Calculated properties

r2SCAN run on MoNaO₂ (R3̄m, no. 166) finished: spin polarisation of a current along its best direction = 0.0 %, largest altermagnetic splitting = 0.00 eV, mean altermagnetic splitting = 0.000 eV
r2SCAN run on CaCoH3 (Pm-3m) finished: spin polarisation of a current along its best direction = 0.0 %, largest altermagnetic splitting = 0.00 eV, mean altermagnetic splitting = 0.000 eV
r2SCAN run on FeMnY₂O₆ (P2₁/c, no. 14) finished: spin polarisation of a current along its best direction = 0.0 %, largest altermagnetic splitting = 0.00 eV, mean altermagnetic splitting = 0.000 eV, lead of the best altermagnetic order over the best other = -5.5 meV per magnetic atom
r2SCAN run on Tc₂NiO₈ (C2/c, no. 15) finished: spin polarisation of a current along its best direction = 0.0 %, largest altermagnetic splitting = 0.00 eV, mean altermagnetic splitting = 0.000 eV, lead of the best altermagnetic order over the best other = -0.4 meV per magnetic atom
r²SCAN+U run on K3Mn2Cl7 (I4/mmm) finished: spin polarisation of a current along its best direction = 0.0 %, largest altermagnetic splitting = 0.00 eV, mean altermagnetic splitting = 0.000 eV
r2SCAN run on RuAgBaO₅ (Imma, no. 74) finished: spin polarisation of a current along its best direction = 0.0 %, largest altermagnetic splitting = 0.00 eV, mean altermagnetic splitting = 0.000 eV, lead of the best altermagnetic order over the best other = -42.6 meV per magnetic atom
r2SCAN run on cubic nickel disulfide finished: spin polarisation of a current along its best direction = 0.0 %, largest altermagnetic splitting = 0.00 eV, mean altermagnetic splitting = 0.000 eV, lead of the best altermagnetic order over the best other = -12.6 meV per magnetic atom
r²SCAN+U run on monoclinic TiO (C2/m) finished: spin polarisation of a current along its best direction = 0.0 %, largest altermagnetic splitting = 0.00 eV, mean altermagnetic splitting = 0.000 eV
r²SCAN+rVV10 run on CrScBr₆ (P3̄1c, no. 163) finished: spin polarisation of a current along its best direction = 0.0 %, largest altermagnetic splitting = 0.00 eV, mean altermagnetic splitting = 0.000 eV
r²SCAN+U+rVV10 run on MnPO4·H2O (C2/c) finished: spin polarisation of a current along its best direction = 0.0 %, largest altermagnetic splitting = 0.00 eV, mean altermagnetic splitting = 0.000 eV, lead of the best altermagnetic order over the best other = -3.6 meV per magnetic atom
r2SCAN run on CrNaOF₂ (C2/c, no. 15) finished: spin polarisation of a current along its best direction = 0.0 %, largest altermagnetic splitting = 0.00 eV, mean altermagnetic splitting = 0.000 eV, lead of the best altermagnetic order over the best other = 0.0 meV per magnetic atom
r²SCAN+rVV10 run on MnKP (P4/nmm, no. 129) finished: spin polarisation of a current along its best direction = 0.0 %, largest altermagnetic splitting = 0.00 eV, mean altermagnetic splitting = 0.000 eV
r2SCAN run on Mn₃SeS₂ (Cmc2₁, no. 36) finished: spin polarisation of a current along its best direction = 0.0 %, largest altermagnetic splitting = 0.00 eV, mean altermagnetic splitting = 0.000 eV, lead of the best altermagnetic order over the best other = -7.2 meV per magnetic atom
r²SCAN+U run on Fe(SeO4)F (C2/c) finished: spin polarisation of a current along its best direction = 0.0 %, largest altermagnetic splitting = 0.00 eV, mean altermagnetic splitting = 0.000 eV, lead of the best altermagnetic order over the best other = -0.3 meV per magnetic atom
r²SCAN+rVV10 run on FeCu₃Tl₂Se₄ (P4₂/mcm, no. 132) finished: spin polarisation of a current along its best direction = 0.0 %, largest altermagnetic splitting = 0.00 eV, mean altermagnetic splitting = 0.000 eV
r2SCAN run on MnCe₂N₃ (Immm, no. 71) finished: spin polarisation of a current along its best direction = 0.0 %, largest altermagnetic splitting = 0.00 eV, mean altermagnetic splitting = 0.000 eV
r²SCAN+U run on usovite-type Fe₂CuCaBa₂F₁₄ finished: spin polarisation of a current along its best direction = 0.0 %, largest altermagnetic splitting = 0.00 eV, mean altermagnetic splitting = 0.000 eV, lead of the best altermagnetic order over the best other = -0.5 meV per magnetic atom
r2SCAN run on MnCu₃K₃F₁₂ (P1̄, no. 2) finished: spin polarisation of a current along its best direction = 0.0 %, largest altermagnetic splitting = 0.00 eV, mean altermagnetic splitting = 0.000 eV, lead of the best altermagnetic order over the best other = 0.0 meV per magnetic atom